With HISS, we obtain for V_O near the SiO2/polar-face 4H-SiC interface (model 3) (interface 2 between 4H-SiC (C face, (000-1)) and amorphous SiO2, 5.2 Å into the SiO2, 2 Si nearest neighbours) (remark: one site in one model; shallow levels aren't counted) a stable charge with the Fermi level at the VBM of 4H-SiC of 2 e and a stable charge with the Fermi level at the CBM of 4H-SiC of 0.00 e.

Calculations on the gas-phase abstraction Co(Me-amd)2 + OH → Co(CH3NC(CH3)NCH2)(Me-amd) + H2O (Me-amd: N,N'-dimethylacetamidinate) with ωB97M-V//ωB97X-D3(BJ) (remark: this method missed its lab check on transition metals' reaction enthalpies; spin-contaminated) yield a reaction enthalpy at 298 K of -136.4 kJ/mol, a Gibbs energy of reaction at 100 °C and 1 bar of -138.2 kJ/mol, a Gibbs energy of reaction at 200 °C and 1 bar of -138.6 kJ/mol, a Gibbs energy of reaction at 300 °C and 1 bar of -139.0 kJ/mol and a Gibbs energy of reaction at 400 °C and 1 bar of -139.3 kJ/mol.

With r2SCAN on HSE06 geometries, we obtain for a silicon-for-aluminum substitution complexed with a hafnium-for-aluminum substitution in α-Al2O3 [R-3c] (charge +1, spin 1/2, about C3 symmetry, nucleus: Hf with 6 O at 2.04 to 2.07 Å, part of the defect, 2.7 Å from the atom with the most spin) (remark: this charge is never the stable one; the isotropic part lacks core polarization) an isotropic ¹⁷⁷Hf hyperfine coupling a of -5.01 MHz and an axial ¹⁷⁷Hf hyperfine coupling b (A∥ = a + 2b) of 3.98 MHz.

With HSE06 on r2SCAN geometries, we obtain for a Ga atom (bonded to 5 O at 1.85 to 2.00 Å) in amorphous Ga2O3 (a-Ga2O3) (melt-quench model no. 8, without defects) (remark: such values missed their lab check; a learned potential made the glass) a quadrupole coupling C_Q of ⁷¹Ga of -7.9 MHz.

With r2SCAN+rVV10, we obtain for the reaction Br(g) → Br(surface) on Br-covered Nb(110) at a coverage of 13.0 Br atoms/nm², starting from the clean surface (surface area of 0.92 nm² per cell) (remark: this method missed its lab check; a rebuilt layer, which a real surface needn't reach) a mean reaction energy (from zero up to this coverage) of -3.62 eV.

Calculations on an O atom (bonded to 3 In and 1 Zn; 3.06 Å from the defect) at an O vacancy holding one H (charge -1; as H on metal; the missing O was bonded to 2 In and 2 Zn; nearest metals Zn at 1.8 Å, In at 1.9 Å, In at 1.9 Å, Zn at 2.5 Å and Zn at 3.1 Å) in amorphous In-Ga-Zn-O (In:Ga:Zn = 5:1:6) with HSE06 on r2SCAN geometries (remark: such values missed their lab check; a learned potential made the glass; the structure isn't a minimum in HSE06; metals trap two of the electrons, and in HSE06 such forms are almost never as stable as charge +1) yield a quadrupole coupling C_Q of ¹⁷O of -2.18 MHz.

With BEEF-vdW on rev-vdW-DF2 geometries, we obtain for an ordered monolayer of the alkyne C12H5F17 (R-C≡CH → RCC* + ½ H2, R = 1H,1H,2H,2H-perfluorodecyl) on clean Rh(111) (packing density 2.3 molecules/nm², 1 per supercell) (remark: this kind of calculation missed its lab check; such changes were mostly too negative) a change in work function on coating of 0.10 eV.

Calculations on the gas-phase dissociative electron attachment e⁻ + MoO2(NH2)(iPr-amd) → MoO2(NH2) + iPr-amd⁻ (iPr-amd: N,N'-diisopropylacetamidinato) with r2SCAN-D4//ωB97X-D3(BJ) (remark: not checked against measurements) yield a thermochemical threshold energy at 0 K of 1.94 eV.

Calculations on an O atom (bonded to 3 In and 1 Ga; 3.10 Å from the defect) at an O vacancy holding one H (charge +1; as H on metal; the missing O was bonded to 2 In and 1 Ga; nearest metals In at 2.0 Å, Ga at 2.0 Å, In at 2.1 Å, Ga at 3.2 Å and Zn at 3.6 Å) in amorphous In-Ga-Zn-O (In:Ga:Zn = 2:1:2) with r²SCAN (remark: such values missed their lab check; a learned potential made the glass; includes a lasting rearrangement of the glass) yield a quadrupole coupling C_Q of ¹⁷O of 2.81 MHz and a field-gradient asymmetry η of 0.48.

Calculations on interstitial carbon complexed with antisite silicon on the carbon sublattice in 4H-SiC [P63mc] (4H polytype, charge +1, spin 1/2, on the quasi-cubic site of C, about Cs symmetry, nucleus: C with 1 C at 1.43 Å and 3 Si at 1.80 to 1.91 Å, part of the defect and with the most spin) with DD-PBE0 on HSE06 geometries (remark: this charge is never the stable one) yield an isotropic ¹³C hyperfine coupling a of 58.6 MHz, an axial ¹³C hyperfine coupling b (A∥ = a + 2b) of 53.4 MHz and a net spin on the atom (in its Voronoi cell) of 0.533 electrons.

With PBEsol on HSE06 geometries, we obtain for Al on Ge's site next to a vacancy of O in rutile GeO2 [P42/mnm] (charge 0, spin 1/2, about C2v symmetry, nucleus: O with 3 Ge at 1.87 to 1.93 Å, 1.87 Å from the atom with the most spin) (remark: this charge is never the stable one) an isotropic ¹⁷O hyperfine coupling a of -150 MHz, an axial ¹⁷O hyperfine coupling b (A∥ = a + 2b) of -14.8 MHz, a quadrupole coupling eQVzz/h of ¹⁷O of 8.83 MHz and a net spin on the atom (in its Voronoi cell) of 0.105 electrons.

With r2SCAN on r2SCAN+rVV10 geometries, we obtain for one Ne atom in non-crystalline SnO2 (most stable site in a single supercell, center 2.35 Å from the nearest unperturbed host atom, shortest guest–host distance d(Ne–O) = 2.45 Å) (remark: not checked against measurements; a learned potential made the glass) a solution energy (from the free gas, negative if bound) of 0.65 eV.